DFT results

| compound | functional | remark | result |
|---|---|---|---|
| monolayer Bi2Te3 on V(100) | r2SCAN+rVV10 with HSE06 band edges | the sheet didn't stay whole; this method failed a lab check: a barrier's change between two contacts, against spectra | p-type barrier height 1.13 eV |
| cubic PbS(110) contacted by hexagonal Ni$_3$N(10$\bar{1}$1) | r2SCAN+rVV10 with HSE06 band edges | this method failed a lab check: a barrier's change between two metals on one substrate | p-type barrier height 0.478 eV |
| P-3m1 Zr5Te6(11-20) on R3m Sb2TeSe2(0001) | r2SCAN+rVV10 with HSE06 band edges | this method failed a lab check: a barrier's change between two metals on one substrate | p-type barrier height 0.749 eV |
| Bi$_3$Au/a-Al$_2$O$_3$ | r2SCAN with HSE06 band edges | a learned potential made the glass; doubtful | p-type barrier height 3.93 eV |
| cubic PbTe(110) contacted by cubic Y$_2$C$_3$(110) | r2SCAN+rVV10 with HSE06 band edges | this method failed a lab check: a barrier's change between two metals on one substrate | p-type barrier height 0.810 eV |
| cubic CsPbCl$_3$(100) contacted by hexagonal Ni$_3$N(0001) | r2SCAN+rVV10 with HSE06 band edges | this method failed a lab check: a barrier's change between two metals on one substrate | p-type barrier height 0.777 eV |
| a-Sr$_{0.7}$Zr$_{0.3}$O$_{1.3}$/GaN stack | r2SCAN with hybrid band edges | a learned potential made the glass | hole barrier height 0.0970 eV |
| rhombohedral Bi$_2$GeTe$_4$(0001) contacted by cubic YH$_2$(111), lattice match 2 | r2SCAN+rVV10 with HSE06 band edges | this method failed a lab check: a barrier's change between two metals on one substrate | p-type barrier height 0.746 eV |